Calculated properties

Compound & Space group & Case & Functional & Result \\
\hline
CuRb$_3$O$_2$F$_2$ & Pmma, No. 51 & - & r²SCAN+rVV10 & E$_{form}$ -1.94 eV per atom \\
IrP$_2$ (iridium diphosphide) & Fdd2, No. 43 & wavelength: 630, thickness: 600, diameter: 10, bias: 0.5, gap: HSE06, bands: semilocal & a photodiode's simulation (drift-diffusion, with HSE06's gap and AMSET on r²SCAN's bands) & photodiode 3 dB bandwidth 20.89 GHz; QE at 630 nm 11 %; η × f$_{3dB}$ 2.22 GHz \\